compound & functional & r_Sn–Br (new bond in product 1) [Å] & Sn–Br Mayer bond order in the first product (new bond) & Hirshfeld charge q(Sn) in the first product [e] & newly formed B–Cl bond distance in product 2 [Å] & Mayer bond order (MBO) of the newly formed B–Cl bond in the second product & Hirshfeld charge at the B center of the second product [e] \\
\hline
gas-phase ligand exchange between SnCl4 and BBr3 to form SnBrCl3 and BBr2Cl & ωB97X-D3(BJ) & 2.41 & 1.06 & 0.53 & 1.73 & 1.36 & 0.11 \\